(-201) slab in vacuum with 4 cation layers cleaved from bulk θ-Al<sub>2</sub>O<sub>3</sub> (space group C2/m), indices defined for lattice constants 11.8, 2.9, 5.6 Å, nothing adsorbed; r2SCAN+rVV10 (remark: not checked against measurements; the film left that phase as it relaxed, and what it became depends on the search); mean bond length in cation layer 1 (counted from the surface, mean of both faces): 1.831 Å; mean bond length in cation layer 2 (counted from the surface, mean of both faces): 1.826 Å
anatase TiO<sub>2</sub> (100) (bulk I41/amd, free-standing slab, 4 cation layers), no adsorbates; r2SCAN+rVV10 (remark: not checked against measurements); mean bond length in cation layer 1 (counted from the surface, mean of both faces): 1.880 Å; mean bond length in cation layer 2 (counted from the surface, mean of both faces): 1.942 Å
free-standing Hf<sub>0.5</sub>Zr<sub>0.5</sub>O<sub>2</sub> slab (parent phase: tetragonal P42/nmc, orientation: (112), cation layers: 8), 3 NH-for-O substitution(s) per 37 Å² surface cell on each side, layer-by-layer Hf/Zr ordering, indices of the 3.6 × 3.6 × 5.2 Å bulk cell; r2SCAN+rVV10 (remark: not checked against measurements); mean bond length in cation layer 1 (counted from the surface, mean of both faces): 2.138 Å; mean bond length in cation layer 2 (counted from the surface, mean of both faces): 2.141 Å; mean bond length in cation layer 3 (counted from the surface, mean of both faces): 2.167 Å; mean bond length in cation layer 4 (counted from the surface, mean of both faces): 2.144 Å
a free-standing (011) film of 3 cation layers cut from non-polar orthorhombic (Pbcn) ZrO2, indexed on a 5.0 × 5.6 × 5.2 Å cell, bare; r2SCAN+rVV10 (remark: not checked against measurements; the Pbcn crystal isn't quite a minimum; the film left that phase as it relaxed, and what it became depends on the search); mean bond length in cation layer 1 (counted from the surface, mean of both faces): 2.025 Å; mean bond length in cation layer 2 (counted from the surface, mean of both faces): 2.073 Å